First-principles data

Crystal & Space group & System & Theory & Remark & Result \\
\hline
ZrCo$_{3}$ & Cmcm & - & r2SCAN & - & magnetization M 1.04 μB per atom \\
Cs$_{10}$ICl$_{9}$ & P4/mmm & - & r2SCAN+rVV10 & - & magnetization M 0.00 μB per atom \\
PbBi$_{6}$O$_{4}$(PO$_{4}$)$_{4}$ & P$\bar{1}$ & - & HSE06 & without LO-TO splitting & highest phonon wavenumber at q = 0 (without LO–TO splitting) 1064 cm⁻¹ \\
Y5SiS4 & I4/m & neutral S vacancy, S-rich & r2SCAN & - & defect formation energy 4.79 eV \\
copper(II) chromate (CuCrO$_{4}$) & Pnma & (021) face & r2SCAN+U+rVV10 & - & ionisation energy 7.98 eV \\
ZnTa$_{27}$WSi$_{8}$N$_{40}$ & R3m & - & r2SCAN & - & ρ$_{calc}$ 11.81 g/cm^3; ΔE vs. competing phases 59 meV atom⁻¹; cohesive energy 7.13 eV atom⁻¹; D(E$_{F}$) 0.05 per eV per atom \\
CuBSe$_{2}$ & P2$_{1}$/c & $\mathrm{H_{i}}$ & r2SCAN, against HSE06's band edges & - & depth of the donor charge transition level from the CBM 1.07 eV; ionization energy of the deepest defect level, measured from the nearer band edge 0.39 eV; acceptor ionisation energy (E$_{A}$ − E$_{V}$) 0.39 eV; E$_{f}$(H_i⁺, E$_{F}$ = E$_{VBM}$) 0.94 eV \\
Er$_{3}$Co$_{2}$Ge$_{3}$ & Cmcm & (010) face & RPBE & - & RPBE molecular adsorption energy of N$_{2}$ -0.23 eV \\
Bi2O2Te & I4/mmm & - & HSE06 & - & magnetization M 0.00 μB per atom \\
YPaO4 & Fd-3m & - & r2SCAN & - & magnetization M 0.00 μB per atom \\
HfNb2O7 & Pa-3 & - & HSE06 & - & calculated energy band gap 5.32 eV \\
Sc$_{6}$GaN$_{6}$ & I4/mmm & - & r2SCAN & - & ρ$_{calc}$ 4.57 g/cm^3; ΔE vs. competing phases 109 meV atom⁻¹; cohesive energy 6.18 eV atom⁻¹ \\
Y$_{2}$Sc$_{3}$O$_{7}$ & C2/m & - & r2SCAN & - & rigidity modulus 104 GPa; tensile modulus 263 GPa \\
Ag$_{16}$Al$_{15}$SbTe$_{8}$S$_{24}$ & P1 & spin-paired calculation & r2SCANh & - & volume 23.6 Å3/atom \\
Ta$_{3}$CdP$_{2}$S$_{2}$ & P$\bar{6}$2m & - & r2SCAN & - & formation energy -0.98 eV atom⁻¹ \\
Sc$_{4}$TaN$_{5}$ & Immm & (010) face & r2SCAN & - & E$_{ad}$ (intact H$_{2}$, r2SCAN) -0.09 eV \\
GeNb$_{2}$Te$_{4}$ & P$\bar{1}$ & - & r2SCAN+rVV10 & - & calculated energy band gap 0.10 eV \\
Mg24Pt16Zn9 & R3m & - & r2SCAN & - & magnetization M 0.00 μB per atom \\
Ca2SnO2 & P4/nmm & (001) surface & r2SCAN+rVV10 & - & specific surface energy 0.27 J m-2 \\
InSi$_{54}$As$_{18}$ & P$\bar{3}$m1 & - & r2SCAN & - & ρ$_{calc}$ 2.97 g/cm^3; ΔE vs. competing phases 45 meV atom⁻¹; cohesive energy 4.22 eV atom⁻¹; D(E$_{F}$) 0.14 per eV per atom \\
Y6GeTe5 & P-3m1 & - & r2SCAN+D4 & - & magnetization M 0.00 μB per atom \\
MoSiN$_{3}$H & R3m & - & r2SCAN+rVV10 & - & magnetization M 0.00 μB per atom \\
Mg$_{5}$Zn$_{2}$O$_{7}$ & C2/m & - & HSE06 & - & calculated energy band gap 4.64 eV \\
Ca2Pd2Sb & P4/mbm & - & r2SCAN & - & ρ$_{calc}$ 6.11 g/cm^3; ΔE vs. competing phases 137 meV atom⁻¹; cohesive energy 3.79 eV atom⁻¹; D(E$_{F}$) 0.49 per eV per atom \\